First-principles data

## Cr2Co5Ir (space group I4/mmm)
MACE-MPA-0 (machine-learned potential) results
remark: doubtful: the cell and its end members may not have kept one structure
energy of mixing from CrIr3 and CrCo3 in the Pm-3m structure: 8.652 meV/atom